Formula & System & Theory & Remark & Activation barrier from reactants adsorbed at infinite separation [eV] \\
\hline
reaction Rh(acac)(cod)* + O* → Rh(cyclo[CH2CH2CHCHCH2CHCHCH])(acac)* + OH* on Rh(211) precovered with 7.9 O per nm² & 1.78 nm² cell, acac: acetylacetonate, cod: 1,5-cyclooctadiene & optB88-vdW//rev-vdW-DF2 & the same calculation in rev-vdW-DF2 missed its lab check on clean surfaces' barriers; the surface itself rearranges; the layer rearranges into a higher form than its reference, and a lower one may exist & 1.92 \\
step in which adsorbed CHCCHCHCCH$_{2}$C and adsorbed O react to give adsorbed CCH$_{2}$CCHCHCC and adsorbed OH on Ir(100) & - & rev-vdW-DF2 & this method missed its lab check & 1.41 \\